Calculated properties

crystal, symmetry, case, method, remark, result
AsNbP, No. 12, "(100) face, 4.0 Å film", LDA, doubtful: it includes the strain energy of another functional's geometry, surface energy 1.66 J/m2
Ga2Al2N3P, P3m1, "neutral Ga-on-Al antisite (next to 1 N), 32-atom cell, from the pure elements", PBE, doubtful: it includes the strain energy of another functional's geometry, formation energy 0.86 eV
AlTa, No. 166, "(10-10) face, 5.9 Å film", PBE, -, mean distance to the nearest neighbour 2.743 Å; distance between the film's outermost nuclei 4.550 Å; shortest distance between two atoms 2.732 Å
ClY, No. 166, "nanosheet, 2 layers", rev-vdW-DF2, -, calculated band gap 0.00 eV
SnSi5Ge6, Pm, -, PET-MAD-S 1.6 (machine-learned potential), -, volume 22.5 Å³/atom
GePt2SiTi2, No. 115, "neutral Ti vacancy (V(Ti)) (site 1 of 2), under -0.75% of biaxial strain in the (001) plane, 48-atom cell", r2SCAN, -, largest spin moment on one atom 0.113 μB
Y2AlGa3N6, P1, -, PBE, doubtful: it includes the strain energy of another functional's geometry, formation energy -0.88 eV/atom
MoSe12Ti3W2, No. 189, -, GFN1-xTB (tight binding), -, calculated band gap 0.00 eV